1. IrGe2 (space group Fm-3m), neutral Ir vacancy, 24-atom cell: DFT-LDA density of states within about 0.4 eV of the Fermi energy 0.467 states/eV per atom
2. orthorhombic KLiCu2Cl4 (space group No. 23): DFT (r2SCAN) theoretical VBM–CBM gap 2.48 eV
3. rubidium hafnium chloride, (10-11) slab, approximately 12 Å thick, {111} in cubic notation, with cesium replacing the outermost rubidium: HSE12 ionization energy 7.90 eV
4. hexagonal V4ZnC2S (space group No. 187), Zn_C× center, 32-atom supercell, referenced to the pure elements: MACE-MPA-0 (machine-learned potential) ΔEf 4.07 eV
5. Ag8Ge, (100) slab, approximately 9 Å thick: DFT (r2SCAN) theoretical VBM–CBM gap 0.00 eV
6. orthorhombic Au5In3 (space group No. 63), H_i× center, 32 atoms/cell: DFT (r2SCAN) maximum host-atom displacement 0.802 Å
7. Zr2Te (space group C2/m), neutral Te vacancy (site 2 of 2), 36-atom cell, Zr-rich: DFT (PBEsol) ΔEf 1.57 eV
8. monoclinic Y6PAs5 (space group No. 12), v_As× center (site 3 of 3), 36-atom supercell, referenced to the pure elements: hybrid DFT (HSE06) (remark: doubtful: it includes the strain energy of another functional's geometry) ΔEf 3.53 eV
9. monoclinic InAl5As5Sb (space group No. 6), As_Al× center (site 5 of 5), 24-atom supercell, referenced to the pure elements: r2SCAN+SOC (remark: doubtful: it includes the strain energy of another functional's geometry) ΔEf 2.51 eV
10. tetragonal InAl2BN4 (space group No. 111), Ti_In center, sublattice concentration 1/8: optPBE-vdW total spin magnetic moment of the cell 0.902 Bohr magnetons, maximum local spin moment 0.070 Bohr magnetons
11. InAlBi2 (space group I-42d), (110) surface, 9.3 Å film: LAK ionization energy 4.33 eV
12. beta-lutetium pyrosilicate, vanadium-for-silicon substitution, sublattice concentration 1/6: hybrid DFT (HSE06) unit cell dimension a 6.740 Å, b 8.910 Å, unit-cell parameter c 4.807 Å, average distance from the dopant site to its 4 nearest neighbors 1.773 Å, volumetric strain based on volume per atom 1.710 %
13. Au5Zn2Ga2, (001) slab, thickness t ≈ 10 Å (ordered-cell indices), Ag substitution at the outermost Au sites: DFT (r2SCAN) work function 4.15 eV
14. tetragonal molybdenum phosphide (space group No. 109): DFT-LDA density of states within about 0.2 eV of the Fermi energy 0.613 states/eV per atom, average band velocity magnitude at EF 3.937 10⁵ m/s
15. trigonal HfZr2PtTe8 (space group No. 156), Se_Te center (site 3 of 8), sublattice concentration 1/32: vdW-DF-C09 density of states within about 0.4 eV of the Fermi energy 0.279 states/eV per atom
16. trigonal CsRhSe2 (space group No. 164), v_Cs× center, 36 atoms/cell: hybrid DFT (HSE06) theoretical largest energy gap near the Fermi level 1.757 eV, theoretical occupied-unoccupied gap 0.000 eV, maximum local spin moment 0.044 Bohr magnetons
17. (010)-oriented double perovskite MgLa2IrO6 surface, d_slab = 11.2 Å: DFT (PBEsol) work function 4.52 eV
18. Sc5ZrRu6 (space group Immm), (001) surface, 20.2 Å film: DFT-LDA work function 3.91 eV
19. triclinic Ba9LaAu4Bi2 (space group No. 1), near configuration: DFT (PBEsol) (remark: doubtful: the reference from which the result counts may be unsound) defect–defect interaction energy (negative if attractive) -0.303 eV
20. CoCrP2 (space group Pmc21), (010) surface, 11.5 Å film: r2SCAN+rVV10 surface energy 2.65 J/m^2
21. orthorhombic Hg3SSeTe (space group No. 44), Cl_S center, sublattice concentration 1/5: DFT (r2SCAN) unit cell dimension a 4.514 Å, b 4.428 Å, unit-cell parameter c 18.53 Å, average distance from the dopant site to its 4 nearest neighbors 3.009 Å, volumetric strain based on volume per atom 2.116 %
22. hexagonal Y10In3Te3 (space group No. 189), In_Y× center (next to 2 In, 3 Te and 10 Y), 32-atom supercell, referenced to the pure elements: DFT (r2SCAN) ΔEf 1.17 eV
23. CuIrS2 (space group P21/m), (110) surface, 12.2 Å film: vdW-DF2 (remark: doubtful: it includes the strain energy of another functional's geometry) surface energy 0.84 J/m^2
24. rhombohedral CaMnIn4S8 (space group No. 160), Ga_In center (4-fold site), sublattice concentration 1/8: DFT-LDA (remark: not the ground state; doubtful: it includes the strain energy of another functional's geometry) substitutional energy 0.20 eV
25. MoSiC2 (space group R3m), (11-20) surface, 9.3 Å film: DFT-LDA density of states within about 0.2 eV of the Fermi energy 0.460 states/eV per atom
26. (100)-oriented orthorhombic MnFe3Co2 surface (space group No. 65), d_slab = 7.9 Å: DFT (PBEsol) total magnetic moment per atom 2.22 μB per atom
27. monoclinic RuRhCr2P4 (space group No. 6): hybrid DFT (HSE06) (remark: not the ground state; doubtful: the cell isn't fully relaxed) E_form -0.62 eV/atom
28. monoclinic antimony telluroiodide (space group No. 12), S_Te center, sublattice concentration 1/12: HSE06+D3(BJ) (remark: doubtful: it includes the strain energy of another functional's geometry) substitutional energy -0.29 eV
29. Mg2AuGa2 (space group C2/m), Ag substituting for Mg (9-fold site), 1 in 12: r2SCAN+SOC (remark: doubtful: it includes the strain energy of another functional's geometry) substitutional energy 0.85 eV
30. hexagonal Mg2MnNi3 (space group No. 194), Mn_Ni× center, 36-atom supercell, referenced to the pure elements: hybrid DFT (HSE06) (remark: doubtful: it includes the strain energy of another functional's geometry) ΔEf 0.85 eV
31. (11-20)-oriented rhombohedral La2GaTe surface (space group No. 166), d_slab = 8.6 Å: DFT (r2SCAN) average distance from each atom to its closest neighbor 2.940 Å, slab thickness between the outermost nuclei 7.338 Å, smallest interatomic separation 2.711 Å
32. tetragonal TiFe2Co5 (space group No. 139), Fe_Ti× center, 32-atom supercell, referenced to the pure elements: DFT (r2SCAN) (remark: doubtful) ΔEf 0.24 eV